Calculated properties

Br substituting for As in zinc-blende AlAs in F-43m (1 in 27) was studied in r²SCAN (remark: doubtful), where its ΔE_sub equals 2.61 eV. Hf incorporated on the Y sublattice (Hf_Y) in Y₄SiSb₂ in I4̄2d (1-in-16 replacement) was studied in HSE06, where its ΔE_sub equals 1.32 eV. Cd6S2Se3Te in P31m was studied in GGA-PBEsol (remark: without LO-TO splitting), where its highest-frequency Γ mode without LO–TO splitting equals 274 cm-1. Hf incorporated on the Mo sublattice (Hf_Mo) in Ti₂Mo₂Rh in I4/mmm (1-in-10 replacement) was studied in MACE-MPA-0 (machine-learned potential), where its ΔE_sub equals 0.40 eV. A (110)-oriented surface of Ba₂LuWO₆ in Fm3̄m (t_film = 5.9 Å) was studied in HSE06, where its WF equals 3.49 eV. Within r²SCAN, CoNi₅ in P2/m is found to have a lattice constant a of 3.488 Å, a b lattice parameter of 3.475 Å, a cell length c of 5.507 Å, a ρ of 9.240 g cm⁻³, an average nearest-neighbor distance ⟨d_NN⟩ of 2.451 Å and a Co–neighbour distance averaged over the 12 closest atoms of 2.458 Å. CaLaZnIn in F4̄3m was studied in GGA-PBEsol (remark: without LO-TO splitting), where its highest-frequency Γ mode without LO–TO splitting equals 166 cm-1. Within r²SCAN, the (10-10) surface of KBiS2 in P-3m1 (14.0 Å film) is found to have an electron affinity χ of 3.37 eV. Within HSE06, a (010)-oriented surface of Hf₂Mo₃Ge₄ in P2₁/c (t_film = 10.2 Å) is found to have a D(E) averaged from about 0.2 eV below to about 0.2 eV above E_F of 0.320 states/eV per atom. Within HSE06+D3(BJ), Tl incorporated on the Si sublattice (Tl_Si) in InSiTe₃ in P3̄1m (1-in-6 replacement) is found to have a calculated maximum gap around the Fermi energy of 0.301 eV and a calculated energy gap between occupied and unoccupied states of 0.000 eV. Within vdW-DF2, Ga incorporated on the Zn sublattice (Ga_Zn) in AuCu₂Zn in Pmm2 (1-in-8 replacement) (remark: doubtful: it includes the strain energy of another functional's geometry) is found to have a ΔE_sub of 0.32 eV. Ca₂Au₃Al₄Si₂ in Cmmm was studied in MS0, where its calculated band gap E_g equals 0.00 eV. Ag₄Pd₂InSb in Immm was studied in MS-PBEl (remark: doubtful: the cell and its end members may not have kept one structure), where its mixing energy relative to Ag₆InSb and Pd₆InSb in the I4/mmm structure equals -29.00 meV per atom. AgZn₂GaO₄ in I4̄2m was studied in HISS, where its calculated band gap E_g equals 2.52 eV. Within HSE06, a (100)-oriented surface of YSc₄N₅ in I4/m (t_film = 10.8 Å) is found to have an IP of 4.00 eV. Cd incorporated on the Zn sublattice (Cd_Zn) in Sr₂ZnO₃ in Pnma (1-in-8 replacement) was studied in r²SCANh+SOC, where its calculated maximum gap around the Fermi energy equals 3.971 eV and its calculated energy gap between occupied and unoccupied states equals 3.971 eV. Within DD-RSH-CAM, Pd incorporated on the Sb sublattice (Pd_Sb) in Sb₂Se₂Te in R3̄m (1-in-14 replacement) (remark: doubtful: the result may have an error that comes from the set-up or the analysis) is found to have a calculated maximum gap around the Fermi energy of 0.284 eV. Within HSE06, SrCaYAgSe₄ in P2/m is found to have a ρ of 5.048 g cm⁻³, an average nearest-neighbor distance ⟨d_NN⟩ of 2.914 Å, a lattice constant a of 7.204 Å, a b lattice parameter of 4.209 Å, a cell length c of 7.358 Å and a conventional-cell β of 109.2 deg. Within r²SCAN, a (001)-oriented surface of Ta₂WC₃ in I4/mmm (t_film = 19.8 Å) is found to have an average nearest-neighbor distance ⟨d_NN⟩ of 2.157 Å, a distance between the top and bottom atomic planes of the slab of 17.86 Å and a minimum atomic pair distance r_min of 2.030 Å. Within r²SCAN, neutral interstitial N (Nᵢ) in CaPtAuAl₂ in P4/nmm (cell size N_atoms = 30) is found to have a maximum host-atom displacement Δr_max of 0.448 Å. Within GGA-PBEsol, copper(II) tantalate in Imm2 is found to have a wavenumber of the lowest-lying optical phonon at the Brillouin zone centre (negative if imaginary) of 72.03 cm-1. A (110)-oriented surface of Hf₂Pd₃Ag in P4mm (t_film = 7.3 Å) was studied in r²SCAN+SOC, where its WF equals 4.26 eV. BaNiGe2 in P21/m was studied in r²SCAN, where its V/N equals 21.8 Å^3/atom. Within r²SCAN+D3(BJ), InAl3As3Sb in Cm (remark: doubtful: it includes the strain energy of another functional's geometry) is found to have an enthalpy of formation of -0.44 eV/atom. A (101̄0)-oriented surface of Sr₂CdO₃ in P3̄m1 (t_film = 9.2 Å) was studied in HSE06, where its calculated band gap E_g equals 2.69 eV. The (11-20) surface of BaSrTe2 in R3m (11.7 Å film) was studied in HSE06, where its electron affinity χ equals 1.99 eV. A neutral Al vacancy (V_Al) (next to 1 As and 3 Sb) in GaAl₂AsSb₂ in Cm (cell size N_atoms = 36) was studied in HLE17, where its calculated maximum gap around the Fermi energy equals 0.833 eV and its calculated energy gap between occupied and unoccupied states equals 0.000 eV. A (112̄0)-oriented surface of KLiHgF₆ in P312 (t_film = 5.4 Å) was studied in HSE06, where its IP equals 8.83 eV. Within HSE06, a (112̄0)-oriented surface of Co₂PtTe₆ in P3̄1m (t_film = 6.7 Å) (remark: doubtful: it includes the strain energy of another functional's geometry) is found to have a surface energy σ of 0.77 J m⁻². Zr10MnSb5 in C2 was studied in r²SCAN, where its lattice constant a equals 12.51 Å, its b lattice parameter equals 11.19 Å and its cell length c equals 5.581 Å. Within WC, neutral antisite Nb on the Ta sublattice (Nb_Ta) (site 1 of 2) in HfTa₂Nb₅N₈ in P1 (32-atom supercell, elemental reference states) (remark: doubtful: it includes the strain energy of another functional's geometry) is found to have an E_form of -0.16 eV. In incorporated on the Co sublattice (In_Co) in TaCo₂ in Fd3̄m (1-in-16 replacement) was studied in TM, where its D(E) averaged from about 0.4 eV below to about 0.4 eV above E_F equals 1.294 states/eV per atom, its degree of spin polarisation around E_F equals -8.99 % and its maximum local spin moment equals 0.252 μ_B.